{"formula": "chalcopyrite ZGP", "sg": "No. 122", "case": "+3% strain along [110], no Poisson relaxation", "xc": "r²SCAN", "strain-induced change in total energy [meV/atom]": 8.649, "applied uniaxial stress (σ > 0 for tension) [GPa]": 4.579}
{"formula": "monoclinic ZnCd4Se2Te3", "sg": "No. 8", "xc": "PET-MAD-S 1.6 (machine-learned potential)", "remark": "without LO-TO splitting", "ω_max(Γ) [cm-1]": 198}
{"formula": "cubic CrRh2Sn", "sg": "No. 225", "xc": "GGA-PBEsol", "calculated electronic band gap [eV]": 0.0}
{"formula": "SrCu2O3", "sg": "Pmmn", "case": "at 10 GPa", "xc": "OFR2", "density of electronic states g(E) within roughly 0.4 eV on either side of the Fermi level [states/eV per atom]": 0.292}
{"formula": "cubic Fe2CrMn", "sg": "No. 225", "xc": "GGA-PBEsol", "formation energy [eV per atom]": 0.1}
{"formula": "Mg2Cu3ZnO6", "sg": "Pm", "xc": "rev-vdW-DF2", "V/N [Å3/atom]": 10}
{"formula": "monoclinic SrCa3SiGe", "sg": "No. 6", "xc": "r²SCAN", "unit cell dimension a [angstrom]": 7.900, "lattice constant b [angstrom]": 4.889, "lattice constant c [angstrom]": 9.062, "ρ_calc [g/cm3]": 2.928, "average nearest-neighbor distance ⟨dNN⟩ [angstrom]": 3.059}
{"formula": "tetragonal Rb3TcO4", "sg": "No. 121", "case": "+2% strain along [100], no Poisson relaxation", "xc": "r²SCAN", "remark": "doubtful", "hole effective mass (harmonic mean over directions) [m_e]": 6.014}
{"formula": "orthorhombic Ga2BPAs2", "sg": "No. 44", "case": "(001) plane strained biaxially by +1%", "xc": "vdW-DF-cx", "me* [m_e]": 0.31}
{"formula": "rhombohedral VSn2S6", "sg": "No. 148", "xc": "r2SCAN+rVV10", "formation energy [eV per atom]": -0.7}
{"formula": "cubic Pb2C", "sg": "No. 225", "xc": "HSE", "V/N [Å3/atom]": 23}
{"formula": "monoclinic LiTl2CoF6", "sg": "No. 15", "xc": "PBE+U", "formation energy [eV per atom]": -2.4}
{"formula": "triclinic Li2AlGaSe2Te2", "sg": "No. 1", "xc": "GGA-PBEsol", "calculated electronic band gap [eV]": 0.6}
{"formula": "ThCr2Si2-type BaPd2As2", "sg": "No. 139", "case": "under 3 GPa pressure", "xc": "PET-OMAD-S (machine-learned potential)", "remark": "without LO-TO splitting", "ω_max(Γ) [cm-1]": 191}
{"formula": "tetragonal Ag3CuS2", "sg": "No. 88", "case": "(001) plane strained biaxially by +1.6%", "xc": "DD-r2SCANH", "onset of the high-absorption region (α ≥ 10/μm) [eV]": 2.619, "reflectance R at λ = 589 nm [%]": 28.84, "real part of the complex refractive index at 589 nm": 3.316, "real part of the complex refractive index at 193 nm": 1.943, "extinction coefficient at 193 nm": 1.730}
{"formula": "triclinic C14H4S12", "sg": "No. 2", "case": "(001) plane strained biaxially by -1%", "xc": "DFT-LDA", "calculated electronic band gap [eV]": 0.9}